Computed values

P at the Σ7 (321)[-111] symmetric tilt grain boundary in bcc W, areal solute density 1/0.94 nm⁻²; DFT (r2SCAN) (remark: not checked against measurements); free-surface segregation energy from a substitutional site in bulk W (negative if bound) (solute at its most stable site on either fracture surface) -4.01 eV